DFT results

At the r2SCAN+U level, SrMnGeO5 (Cmce) shows a mean atomic volume of 11 A^3/atom.
According to r2SCAN, hexagonal MgB4O7 (magnesium tetraborate) (P6_122, no. 178) has a mean atomic volume of 8 A^3/atom.